DFT results

compound & space group & case & functional & remark & result & experiment \\
\hline
nickel arsenide NiAs & - & (112̄0)-oriented slab, approx. thickness 7 Å, Mn instead of the outermost Ni & DFT-PBEsol & - & DOS within ~0.2 eV of EF 0.753 states/eV per atom; spin polarization around the Fermi energy -20.43 %; maximum site-projected spin moment 3.247 μ_B & - \\
rock-salt HfC & Fm-3m & (001) surface, 11.6 Å film & DFT (LDA) & - & DOS within ~0.2 eV of EF 0.153 states/eV per atom & - \\
dhcp Al & P63/mmc & - & DFT-r2SCAN & - & DOS within ~0.2 eV of EF 0.376 states/eV per atom; mean Fermi velocity ⟨vF⟩ 13.58 10⁵ m/s & - \\
intermetallic W₅Re₂ & C2/m & - & DFT-PBEsol & - & DOS within ~0.2 eV of EF 0.735 states/eV per atom & - \\
tantalum niobium carbide TaNbC₂ & P4/mmm & (110) surface plane, 8.9 Å thick & vdW-DF-cx & - & DOS within ~0.2 eV of EF 0.383 states/eV per atom & - \\
Ag3Sb & Pmmn & (100) surface, 9.8 Å film & PBEsol+D3 & - & DOS within ~0.2 eV of EF 0.209 states/eV per atom & - \\
(110)-oriented TiGeSi surface & F222 & 6.3 Å thick & DFT-PBEsol & - & DOS within ~0.2 eV of EF 0.510 states/eV per atom & - \\
hafnium zirconium nitride HfZr₃N₄ & Imm2 & (100) surface plane, 6.3 Å thick & DFT-PBEsol & - & DOS within ~0.2 eV of EF 0.632 states/eV per atom & - \\
D022 VPt₃ & I4/mmm & - & DFT-PBE & - & DOS within ~0.2 eV of EF 0.913 states/eV per atom; mean Fermi velocity ⟨vF⟩ 3.158 10⁵ m/s; spin polarization around the Fermi energy 30.45 %; maximum site-projected spin moment 0.624 μ_B & VPt3 (phase not stated): ordered moment = 1 μB (for V, 1.7 K, atomically ordered) \\
HfZrVTe6 & Cm & - & DFT-PBE & - & DOS within ~0.2 eV of EF 0.550 states/eV per atom; spin polarization around the Fermi energy 57.77 %; maximum site-projected spin moment 2.056 μ_B & - \\
(110)-oriented B2 RuAl surface & Pm3̄m & 10.5 Å thick & DFT-PBE & - & DOS within ~0.2 eV of EF 0.992 states/eV per atom & - \\
Ni2PI & Cm & - & DFT-PBE & - & DOS within ~0.2 eV of EF 0.666 states/eV per atom; mean Fermi velocity ⟨vF⟩ 3.619 10⁵ m/s & - \\
(001)-oriented marcasite-type NiSb₂ surface & - & 9.7 Å thick & DFT (LDA) & - & DOS within ~0.2 eV of EF 0.514 states/eV per atom & - \\
(112̄0)-oriented WC-type NbN surface & P6̄m2 & 8.8 Å thick & DFT-PBEsol & - & DOS within ~0.2 eV of EF 0.548 states/eV per atom & - \\
intermetallic Ba₄Sr & I4/m & - & DFT-r2SCAN & - & DOS within ~0.2 eV of EF 1.144 states/eV per atom & - \\
ZrCuSiP & P4/nmm & (100) surface, 3.6 Å film & DFT-r2SCAN & - & DOS within ~0.2 eV of EF 0.340 states/eV per atom & - \\
iron nickel boride FeNiB & Fmmm & (110) surface plane, 3.6 Å thick & DFT-PBEsol & - & DOS within ~0.2 eV of EF 0.964 states/eV per atom; spin polarization around the Fermi energy -48.07 %; maximum site-projected spin moment 2.461 μ_B & - \\
TiSe & - & (100) film, about 10 Å thick, with S for the outermost Se & vdW-DF2 & - & DOS within ~0.2 eV of EF 0.812 states/eV per atom & - \\
strontium copper oxide Sr₂CuO₄ & I4/mmm & (001) surface plane, 12.1 Å thick & PBE+D3(BJ) & doubtful & DOS within ~0.2 eV of EF 0.457 states/eV per atom & - \\
MoGeSi & I4mm & - & DFT-PBEsol & - & DOS within ~0.2 eV of EF 0.123 states/eV per atom; polycrystalline shear modulus in the Voigt-Reuss-Hill approximation 168.2 GPa; VRH Young's modulus 393.5 GPa; elastic tensor component C11 379.8 GPa; elastic tensor component C12 112.1 GPa; elastic tensor component C13 92.67 GPa & - \\
lead germanide PbGe & F4̄3m & - & DFT-PBE & - & DOS within ~0.2 eV of EF 0.201 states/eV per atom; mean Fermi velocity ⟨vF⟩ 7.884 10⁵ m/s & - \\
(112̄0)-oriented LuCoTeSe surface & P3m1 & 7.5 Å thick & DFT (LDA) & - & DOS within ~0.2 eV of EF 0.982 states/eV per atom & - \\
(100)-oriented Ge₂SiC surface & Pmn2₁ & 9.3 Å thick & optB86b-vdW & - & DOS within ~0.2 eV of EF 0.264 states/eV per atom & - \\
(001)-oriented Co surface & Fd3̄m & 5.9 Å thick & DFT-PBE & - & DOS within ~0.2 eV of EF 1.223 states/eV per atom; spin polarization around the Fermi energy -78.89 %; maximum site-projected spin moment 1.859 μ_B & - \\